{"compound": "Al3InSbAs3", "space_group": "P3m1", "method": "PET-OMat-S (machine-learned potential)", "ΔHf [eV per atom]": -0.30}
{"compound": "PrSCl", "space_group": "P4/nmm", "system": "+3.6% shear strain between [110] and [001]", "method": "PBEsol+SOC", "highest spin moment of any atom [Bohr magnetons]": 1.879, "magnitude of the largest atomic orbital magnetic moment [Bohr magnetons]": 1.471}
{"compound": "Ir3Co4Ni", "space_group": "P4mm", "system": "on the lattice of Ir3Co4Pt", "method": "DFT-PBEsol", "average nearest-neighbor distance [Å]": 2.553, "mean distance between the nickel site and the 12 closest atoms [Å]": 2.632}
{"compound": "Hg9ZnMg2S6Te6", "space_group": "Cm", "method": "DFT-PBEsol", "ΔHf [eV per atom]": -0.30}
{"compound": "Pb2SnCdTe4", "space_group": "R3m", "system": "R3m order with 30% unlike pairs", "method": "GW (G₀W₀@r2SCAN)", "theoretical band gap Eg [eV]": 0.34}
{"compound": "TmKO2", "space_group": "R-3m", "method": "OFR2", "magnetic moment [Bohr magnetons per atom]": 0.50}
{"compound": "C10H16N2Se2", "space_group": "P-1", "system": "at 1 GPa", "method": "rVV10", "harmonic mean of the directional hole effective masses [m₀]": 2.096}
{"compound": "Sn3Si2GeN8", "space_group": "Cm", "system": "at 5 GPa", "method": "DD-RSH-CAM", "theoretical band gap Eg [eV]": 2.93}
{"compound": "Ru2MoNb3", "space_group": "P4/mmm", "system": "+1.5% uniaxial strain along [001]", "method": "rVV10", "mean atomic volume [Å3/atom]": 16.7}
{"compound": "SnCr", "space_group": "P213", "system": "on the lattice of CrGe", "method": "DFT-PBEsol", "density of states within about 0.2 eV of the Fermi energy [states/eV per atom]": 0.942, "spin polarization ratio near the Fermi energy [%]": 21.38, "highest spin moment of any atom [Bohr magnetons]": 0.684}
{"compound": "YLaO3", "space_group": "R-3", "method": "DFT-PBEsol", "mean atomic volume [Å3/atom]": 15.7}
{"compound": "rock salt InP", "space_group": "Fm-3m", "system": "-1% biaxial strain in the (001) plane", "method": "PET-MAD-S 1.6 (machine-learned potential)", "E(ε) − E(0) [meV/atom]": 2.403, "average in-plane stress (tensile positive) [GPa]": -1.893}
{"compound": "RbCaSbCl6", "space_group": "P312", "method": "DFT-PBEsol", "mean atomic volume [Å3/atom]": 33.3}
{"compound": "Kr", "space_group": "Fm-3m", "system": "+1% biaxial strain in the (111) plane", "method": "r2SCAN+D3(BJ)", "theoretical lowest direct bandgap [eV]": 8.021, "measured": "unstrained Kr (solid, Fm-3m): band gap = 11.6 eV (single crystal)"}
{"compound": "Sc2RuPt", "space_group": "Fm-3m", "method": "DFT-HSE06", "theoretical band gap Eg [eV]": 0.00}
{"compound": "ScCrMo4", "space_group": "C2/m", "method": "DFT-r2SCAN", "mean distance between the chromium site and the 8 closest atoms [Å]": 2.708}